Calculations on RuCl4 adsorbed on Ru/Si-terminated CsCl-type RuSi(110) precovered with 16.5 Ru per nm² (lateral cell area: 0.97 nm²) with rev-vdW-DF2 (remark: the program warned about an electronic state; an adsorbed state may be short-lived; it may split as it lands) yield a nearest-neighbor distance from adsorbate Ru to surface Ru of 2.64 angstrom, a closest Cl(ads)–Ru(surf) contact of 2.36 angstrom and a longest Ru-Cl bond length in the adsorbate of 2.53 angstrom.
With rev-vdW-DF2, we obtain for Ru(chd)(CO)3 adsorbed on Ru(10-15) precovered with 1.2 chd per nm² (1.69 nm² cell, chd: 1,3-cyclohexadiene) (remark: an adsorbed state may be short-lived) a nearest-neighbor distance from adsorbate Ru to surface Ru of 2.60 angstrom, a closest C(ads)–Ru(surf) contact of 1.97 angstrom, a closest O(ads)–Ru(surf) contact of 2.14 angstrom, a longest Ru-C bond length in the adsorbate of 2.23 angstrom, a longest C-C bond length in the adsorbate of 1.53 angstrom and a longest C-O bond length in the adsorbate of 1.24 angstrom.